Simulation summary

| formula | case | theory | nearest-neighbour Cl–Mo spacing (minimum) [Å] | Bader charge of the Cl solute [e] | solute-induced expansion normal to the boundary (relative to the clean boundary) [Å] |
|---|---|---|---|---|---|
| Cl-doped Σ11(332)[1-10] symmetric tilt grain boundary in bcc Mo | interstitial, 4.3 solute atoms per nm² | r2SCAN meta-GGA | 2.24 | -0.94 | 0.35 |